Simulation summary

## HfV<sub>3</sub>O<sub>8</sub> (Pca2<sub>1</sub>)
r2SCAN+U results
density: 6.23 g/cm³
energy above competing phases: 16 meV/atom

## LiCaH<sub>3</sub> (Pnma)
DFT (r2SCAN) results
calculated band gap: 3.3 eV

## CaCu5-type YCu5 (P6/mmm), spin-orbit: if heavy
DFT (r2SCAN) results
resistivity at 300 K of a square wire 8 nm wide in r2SCAN, with any correction for spin-orbit coupling: 10.6 μΩ cm

## pyrochlore-type Sc<sub>2</sub>Si<sub>2</sub>O<sub>7</sub>
r2SCAN+rVV10 results
bulk modulus: 271 GPa

## Ag2HgGeTeSe3 (Cm)
r2SCAN+rVV10 results
calculated band gap: 0.0 eV

## NaCoPdO<sub>4</sub> (Imma)
DFT (r2SCAN) results
shear modulus: 48 GPa
Young's modulus: 131 GPa

## Sc<sub>4</sub>N<sub>3</sub> (Cmmm), spin-orbit: if heavy
phonons alone in r2SCAN, at 300 K results
phonon-limited resistivity at 300 K in r2SCAN, with any correction for spin-orbit coupling: 24.55 μΩ cm
mean free path of electrons at 300 K in r2SCAN, with any correction for spin-orbit coupling: 7.7 nm

## InSnGeTe<sub>3</sub> (P3m1)
DFT (r2SCAN) results
magnetic moment: 0.0 μB/atom

## Al5C3O (P63mc)
DFT (r2SCAN) results
density: 3.01 g/cm³
energy above competing phases: 261 meV/atom
cohesive energy: 5.37 eV/atom
states at Fermi level: 0.18 per eV per atom

## Mn<sub>3</sub>TaO<sub>8</sub> (P1)
hybrid DFT (HSE06) results
volume: 10 Å³/atom

## Sr<sub>2</sub>HfZrN<sub>4</sub> (R-3m), temperature: 300, bands: hse06, carriers: electrons, doping: 19
perturbation theory (r2SCAN) results
electronic permittivity, as AMSET was given it: 8.8

## LaYO<sub>2</sub>(O<sub>2</sub>) (Cm), temperature: 300
Boltzmann equation in the hybrid HSE06 results
mean lattice thermal conductivity in HSE06 at 300 K: 7.4 W/(m K)
lattice thermal conductivity in its worst direction at 300 K by the Boltzmann equation in HSE06: 5.91 W/(m K)
ratio of the best direction's lattice thermal conductivity to the worst's at 300 K by the Boltzmann equation in HSE06: 1.43
mean width of the phonons, as a share of their frequency, at 300 K by the Boltzmann equation in HSE06: 2.11 %
share of the lattice thermal conductivity that is tunnelling between modes at 300 K by the Boltzmann equation in HSE06: 2.64 %